Calculated properties

compound; symmetry; system; method; H EFG Vzz [10²¹ V/m²]; H quadrupolar asymmetry parameter ηQ; ²H quadrupole coupling constant [MHz]; upper ²H NQR line frequency (ν_+) [MHz]
Al3VO12H12; P1; element: H; r²SCAN+rVV10; 3.98; 0.08; 0.275; 0.212
PH5F2; P-421m; element: H; r²SCAN+D4; 1.66; 0.01; 0.114; 0.086
Mn(HCO3)2; C2/c; element: H; r²SCAN+U+rVV10; 2.51; 0.17; 0.174; 0.138